Computed values

r²SCAN+rVV10 run on δ-ZnCl2 cut to expose its (100) plane, ligand transfer Cl* + Zn(C2H5)2 → C2H5* + ZnCl(C2H5), which hands C2H5 to a top Zn atom (originally bonded to 4 Cl), 1.82 nm² surface cell (remark: the saddle may be that of another motion) finished: ZPE correction to the activation energy from the adsorbed state = 0.02 eV, difference in zero-point vibrational energy between the transition state and the separated reactants = 0.03 eV
PBEsol + harmonic transition-state theory on rescaled r²SCAN geometries and vibrations run on Ta2N [P-31m], S_i migration, resting configuration: S substituting for N, displaced N atom pushed off its site, maximum-diffusivity direction within the (001) plane, P_H2S = P_H2 = 1 bar, dilute solution assumed, no compound formed (remark: not checked against measurements; the lowest interstitial has a host atom off its site, which may take a high barrier to reach; in the undisturbed crystal it would dissolve less, bind to vacancies more strongly and perhaps move faster; one saddle of the network is mostly a move of host atoms, with an assumed prefactor; reaching this path from the most stable site may cost more) finished: log10 P (permeability in atoms/m/s, T = 100 °C) = -42.8, log10 P (permeability in atoms/m/s, T = 400 °C) = -15.1, log10 P (permeability in atoms/m/s, T = 800 °C) = -2.1
transition-state theory on PBEsol with r²SCAN+rVV10's prefactor run on isolated Au(ads) on biaxially strained Cu(110) (ε = −3%, compressive) (remark: not checked against measurements) finished: jump rate per path along the easiest diffusion direction at 25 °C = 120000 s⁻¹, jump rate per path along the easiest diffusion direction at 100 °C = 3.2e+06 s⁻¹, jump rate per path along the easiest diffusion direction at 250 °C = 1.4e+08 s⁻¹, jump rate per path along the easiest diffusion direction at 400 °C = 1.1e+09 s⁻¹
r²SCAN+rVV10 run on silicon (001) (clean, 2x1 reconstruction), band of the Si-H stretch of SiH bonded to three Si (one mode per cell) at the reacting site after the step SbH3(g) → SbH2* + H* (at the two atoms of one dimer (bare Si and bare Si)), cell area 2.4 nm² (remark: not checked against measurements; the product may have lower forms) finished: IIR per cell (E ⊥ surface) = 11 km/mol
r2SCAN run on RuTi [Pm-3m], Y replacing Ti (Y_Ti) (remark: not checked against measurements) finished: dissolution energy of Y with elemental bulk Y and Ti as reference states = 1.95 eV
binary-encounter-Bethe (BEB) theory on G0W0 levels//ωB97X-D3(BJ) run on gaseous GeMe2(tBu), name: (tert-butyl)dimethylgermanium (remark: not checked against measurements) finished: total ionization cross section at an incident electron energy of 8 eV = 0.124 Å², total ionization cross section at an incident electron energy of 10 eV = 0.581 Å², total ionization cross section at an incident electron energy of 12 eV = 1.45 Å², total ionization cross section at an incident electron energy of 15 eV = 3.74 Å², total ionization cross section at an incident electron energy of 20 eV = 9.12 Å², total ionization cross section at an incident electron energy of 30 eV = 16.5 Å²
r²SCAN molecular dynamics run on Al2O3, Al knock-on, corundum structure, PKA coordinated by 6 O, 190-atom supercell at 0 K, recoil direction [1 -0.81 -0.19 -0.49], 39° from the direction to a bonded neighbor, impact parameter 0.7 Å with the Al atom 3.1 Å ahead (remark: this method missed its lab check in oxides; there may be one vacancy fewer) finished: Ed (Frenkel defect, not necessarily of the primary knock-on atom) = 53.8 eV
DD-r²SCAN run on HfZrO4 [Pc], N replacing O (N_O), on the O sublattice with 2 Hf and 1 Zr neighbours, average bond length 2.11 Å, total magnetization 1 μB for q = +2 and 0 μB for q = +1, in a metastable structure at q = +1 (remark: the host also self-traps holes; such barriers missed their lab check, and real ones can be far lower) finished: hole capture barrier Eb (classical, CCD, initial charge state q = +1) = 0.33 eV, activation barrier for capture of a hole at charge +1, Marcus model = 0.33 eV
LAK on r²SCAN geometries run on a-InZnO (In:Zn = 5:1), In atom (bonded to 5 O; 3.08 Å from the defect) at an O vacancy holding one H (charge -1; as H on metal; the missing O was bonded to 3 In; nearest metals In at 1.8 Å, In at 2.1 Å, In at 2.4 Å, In at 3.4 Å and In at 3.6 Å) (remark: such values missed their lab check, which had only other elements; a learned potential made the glass; it may ionize in a larger cell; metals trap two of the electrons, and in HSE06 such forms are almost never as stable as charge +1) finished: ¹¹⁵In nuclear quadrupole coupling constant (C_Q) = -155 MHz
r²SCAN+rVV10 run on S-covered Ge(100) at 12.5 S atoms/nm², starting from the clean p(2×2) buckled-dimer surface, reaction H2S(g) → S(surface) + H2(g), 1.28 nm² surface cell (remark: this method missed its lab check on metals; a rebuilt layer, which a real surface needn't reach) finished: mean reaction energy between zero coverage and this coverage = -0.73 eV
r2SCAN run on PtAl2 [Fm-3m], W replacing Pt (W_Pt) finished: net Bader charge of tungsten = -3.88 e, W magnetic moment = 0 Bohr magnetons, relaxation volume = 5.0 Å3, closest W-Al contact = 2.59 Å
r2SCAN run on P21/c HfO2 with 3.12% of the cations replaced by Y and 3.12% by P, fully relaxed, single Hf30YPO64 SQS (remark: not checked against measurements) finished: relative energy (polar Pca2_1 phase = 0) = -56.1 meV per formula unit
r2SCAN run on baddeleyite (ZrO2), Ge–Si complex (Ge_Zr–Si_Zr), ground-state configuration in each charge state (remark: the supercell may bias an open shell's anisotropy; not checked against measurements) finished: change in formation energy per unit tensile biaxial strain in the (001) plane for charge state +1 with the Fermi level at the valence band maximum = 198 meV/%, formation energy strain slope, uniaxial tension ∥ [100], q = +1, EF − E_VBM = 0 = 26 meV/%
r²SCAN+rVV10 run on diamond(111), with one H on each top C atom, after replacing 18.3 H per nm² by F, reaction H(surface) + 1/2 F2(g) → F(surface) + 1/2 H2(g), 0.88 nm² surface cell (remark: this method missed its lab check on metals) finished: mean reaction energy between zero coverage and this coverage = -1.71 eV
r²SCAN ΔSCF run on zinc-blende CdTe, Pb replacing Cd (Pb_Cd), charge +2, atom: Cd with 4 Te at 2.81 to 2.93 Å, 4.7 Å from the defect (remark: such values missed their lab check, which had only other elements; less sure, as charge may have moved towards the hole) finished: change in cadmium 3d binding energy from its perfect-crystal value = 0.53 eV, screening contribution to the Cd 3d binding-energy shift with respect to the pristine crystal = -0.03 eV
r²SCAN+rVV10 run on amorphous SiO2 (OH/Si = 1/6, modeled as Si36O75H6), reaction Si-OH + CH3OH → Si-OCH3 + H2O of one molecule with one Si-OH bond, at one 1.61 Å bond picked for a low transition state, with the attacked Si bonded to 4 O, and the leaving O to 1 H and 1 Si at an angle of 120° to the bond, at the transition state (remark: the glass is a bond-switching model) finished: partial charge of the attacked silicon from Bader analysis = 3.26 e, partial charge (Bader) on the leaving O = -1.35 e, net Bader charge on the reacting molecule's O = -1.35 e, partial charge (Bader) on the transferred H = 0.65 e
HISS run on As on Al's site near the interface of Al2O3 on cation-terminated In0.5Ga0.5As(001), 2.1 Å into the amorphous Al2O3 from interface 1, the upper cation-terminated (001) face of In0.5Ga0.5As against Al2O3, at a site bonded to 6 O, Fermi level at the VBM of In0.5Ga0.5As, against grey As and fcc Al (remark: one site in one model; a hybrid's energy for a metal is a doubtful reference; not checked against measurements) finished: defect formation energy E_f for q = +2 = 5.96 eV, defect formation energy E_f for q = +1 = 6.93 eV
HSE06 run on monoclinic HfO2 [P21/c], Si–Li complex (Si_Hf–Li_i), charge 0, spin 1/2, about C1 symmetry, nucleus: Si with 3 O at 1.64 to 1.67 Å and 1 Li at 2.36 Å, part of the defect and with the most spin (remark: this charge is never the stable one; the isotropic part lacks core polarization) finished: ²⁹Si HFC Axx (principal value of smallest magnitude) = -1257 MHz, ²⁹Si principal hyperfine coupling constant (intermediate in magnitude) = -1258 MHz, ²⁹Si principal hyperfine coupling constant of largest magnitude = -1445 MHz
r²SCAN+rVV10 run on B1-phase Zn0.67Mg0.33O with In occupying 12.5% of the cation sites and 6.25% of the cation sites vacant for charge compensation, fully relaxed, single Zn23Mg16In6O48 SQS (remark: this method missed its lab check) finished: energy above the wurtzite phase = -82.1 meV per formula unit
r2SCAN run on O vacancy near the o-Hf0.5Zr0.5O2(100)/a-Al2O3 interface, d = 2.1 Å from interface 1 into the orthorhombic Hf0.5Zr0.5O2 layer, nearest neighbours 2 Hf, 1 Zr (remark: one site in one model; shallow levels aren't counted) finished: equilibrium defect charge state for EF at the orthorhombic Hf0.5Zr0.5O2 VBM = 2 e, thermodynamically stable charge state at EF = E_CBM of orthorhombic Hf0.5Zr0.5O2 = 0.00 e
HSE06 at r²SCAN's lattice run on hexagonal La2O3 [P-3m1], O–O complex (O_i–O_i), charge -2, at a 6-fold site of O, C1 symmetry, local vibrational mode: the highest of 6, mainly a stretch of O-O (remark: its lab check passed, but had no case like this) finished: ω_harm (70-site cell, 1 k-point) = 1013 1/cm
r²SCAN+rVV10 run on Sr single atom on free-standing 1L h-BN with a 5-7-7-5 Stone-Wales defect, at the site where it settles coming from above, 72 atoms per repeat unit of the sheet (remark: the atom heals the defect) finished: ε_HOMO relative to E_vac on the atom's side = -3.63 eV, LUMO energy relative to the vacuum level on the atom's side = -1.44 eV
PBEsol run on a 5-atom Sb cluster on monolayer 1T-PtSe2, lowest form found, unreacted with the surface (remark: the same calculation in r2SCAN+rVV10 missed its lab check) finished: energy released per atom on forming the adsorbed cluster from free gas-phase atoms (positive if exothermic) = 2.64 eV, splitting energy into 3-atom + 2-atom adsorbed clusters = 1.99 eV
r²SCAN-D4/SMD//B3LYP-D4 run on acid-promoted Si-C bond cleavage of Si(OH)3-CH2F by H3O⁺ in aqueous solution, a cluster model for as-deposited and plasma-treated low-k dielectrics, 3 additional explicit water molecules, 1 M etchant, associative pathway, not the lowest path found (remark: this method missed its lab check; probably too high, as the hydronium must stay beside the bond) finished: Gibbs free energy barrier at 25 °C (largest rise from the reactants or any preceding minimum) = 175.2 kJ/mol